Computed values

With HSE, we obtain for Ti on the Hf site complexed with an O monovacancy in baddeleyite-type HfO2 (ground-state configuration in each charge state) (remark: not checked against measurements) a minimum principal component of the elastic dipole tensor, charge state +2, Fermi level at the valence band maximum (positive for expansion) of -14.0 eV, an intermediate principal double-force moment of the defect (elastic dipole, positive = expansive), charge +2, Fermi level at the top of the valence band of -4.1 eV and a largest principal elastic dipole component, q = +2, Fermi level referenced to and set at the VBM (positive sign for lattice dilation) of 0.2 eV.

With r²SCAN, we obtain for F on the C site complexed with Sc on the Si site in 4H-SiC (ground-state configuration in each charge state) (remark: not checked against measurements) a minimum principal component of the elastic dipole tensor, charge state +2, Fermi level at the valence band maximum (positive for expansion) of 7.2 eV, an intermediate principal double-force moment of the defect (elastic dipole, positive = expansive), charge +2, Fermi level at the top of the valence band of 19.5 eV and a largest principal elastic dipole component, q = +2, Fermi level referenced to and set at the VBM (positive sign for lattice dilation) of 20.8 eV.

With r²SCAN, we obtain for a Ca interstitial defect in cubic Y2O3 (space group Ia-3, cubic) (in the most stable geometry along its diffusion pathway) (remark: not checked against measurements) a minimum principal component of the elastic dipole tensor, charge state +2, Fermi level at the valence band maximum (positive for expansion) of 9.1 eV, an intermediate principal double-force moment of the defect (elastic dipole, positive = expansive), charge +2, Fermi level at the top of the valence band of 9.1 eV and a largest principal elastic dipole component, q = +2, Fermi level referenced to and set at the VBM (positive sign for lattice dilation) of 11.2 eV.

Calculations on F on the O site complexed with Hf on the Si site in α-quartz SiO2 (ground-state configuration in each charge state) with HSE (remark: not checked against measurements) yield a minimum principal component of the elastic dipole tensor, charge state +1, Fermi level at the valence band maximum (positive for expansion) of -3.7 eV, an intermediate principal double-force moment of the defect (elastic dipole, positive = expansive), charge +1, Fermi level at the top of the valence band of 1.6 eV and a largest principal elastic dipole component, q = +1, Fermi level referenced to and set at the VBM (positive sign for lattice dilation) of 6.7 eV.

With HSE, we obtain for Ga on the Sn site complexed with In on the Sn site in rutile SnO2 (ground-state configuration in each charge state) (remark: the supercell may bias an open shell's anisotropy; not checked against measurements) a minimum principal component of the elastic dipole tensor, charge state -1, Fermi level at the valence band maximum (positive for expansion) of -1.4 eV, an intermediate principal double-force moment of the defect (elastic dipole, positive = expansive), charge -1, Fermi level at the top of the valence band of 0.0 eV and a largest principal elastic dipole component, q = -1, Fermi level referenced to and set at the VBM (positive sign for lattice dilation) of 5.4 eV.

With HSE, we obtain for Ca on the Al site complexed with Ti on the Al site in wurtzite AlN (space group P6_3mc, hexagonal) (ground-state configuration in each charge state) (remark: not checked against measurements) a minimum principal component of the elastic dipole tensor, charge state -1, Fermi level at the valence band maximum (positive for expansion) of 11.2 eV, an intermediate principal double-force moment of the defect (elastic dipole, positive = expansive), charge -1, Fermi level at the top of the valence band of 30.2 eV and a largest principal elastic dipole component, q = -1, Fermi level referenced to and set at the VBM (positive sign for lattice dilation) of 30.4 eV.

With DD-r²SCAN, we obtain for a N interstitial defect in ZB GaAs (ground-state configuration in each charge state) a minimum principal component of the elastic dipole tensor for q = 0 (positive = expansive) of -3.1 eV, a middle principal value of the elastic dipole tensor Pij at q = 0 (positive = expands the crystal) of 6.7 eV and a highest principal component of the elastic dipole tensor, P_max (charge state 0, positive for expansion of the host) of 12.1 eV.